Calculated properties

The recoil ejection of HF from the surface of β-Si₃N₄(0001):NH₂,NH (6.0 and 6.0 nm⁻²) with 1.3 nm⁻² HF then added (kick to the intact HF along the outward normal, no covalent anchoring, F sitting 0.94 Å lower than the highest atom, cell area 1.50 nm², 0 K) was studied in r2SCAN molecular dynamics (remark: not checked against measurements), where its estimated outward kinetic energy E_k retained by HF after ejection by a recoil of 1.582 eV equals 0.23 eV, its estimated outward kinetic energy E_k retained by HF after ejection by a recoil of 1.734 eV equals 0.44 eV, its estimated outward kinetic energy E_k retained by HF after ejection by a recoil of 2.083 eV equals 0.82 eV and its estimated outward kinetic energy E_k retained by HF after ejection by a recoil of 2.406 eV equals 1.13 eV.